DFT results

Task: estimate the r2SCAN+D4 result for dibromogermane (GeH2Br2) (P21, #4).
Answer: density 3.47 g/cm3 and formation energy with respect to competing phases 17 meV/atom

Q: What does DFT-HSE06 give for CsCuF4 (P-62m, #189)?
A: The calculated VBM–CBM gap is 3.52 eV.